{"formula": "monoclinic Ga₆N₅P", "sg": "Cm", "xc": "r²SCAN+D4", "E_form [eV/atom]": -0.54}
{"formula": "orthorhombic yttrium aluminum indium nitride (Y₂Al₃In₃N₈)", "sg": "Cmm2", "xc": "DFT-LDA", "remark": "doubtful: it includes the strain energy of another functional's geometry", "E_form [eV/atom]": -1.08}
{"formula": "TaN", "sg": "P-62m", "xc": "DFT (PBEsol)", "E_form [eV/atom]": -1.37, "experimental value": "TaN (phase not stated): formation enthalpy = -58.2 kcal/mol (298 K)"}
{"formula": "NbW2Si6", "sg": "Fmmm", "xc": "DFT (PBEsol)", "E_form [eV/atom]": -0.49}
{"formula": "hexagonal tin carbide (SnC)", "sg": "P6₃mc", "xc": "DFT (PBE)", "remark": "doubtful: it includes the strain energy of another functional's geometry", "E_form [eV/atom]": 0.76}
{"formula": "monoclinic scandium gallium oxide (ScGaO₃)", "sg": "C2/m", "xc": "DFT (PBEsol)", "E_form [eV/atom]": -2.81}
{"formula": "monoclinic TaHf₂S₅Se", "sg": "Cm", "case": "nanosheet, 1-layer slab", "xc": "r2SCAN meta-GGA", "remark": "doubtful: it includes the strain energy of another functional's geometry", "E_form [eV/atom]": -1.51}
{"formula": "trigonal Sn₃S₅Se", "sg": "P3m1", "xc": "DFT-LDA", "remark": "doubtful: it includes the strain energy of another functional's geometry", "E_form [eV/atom]": -0.48}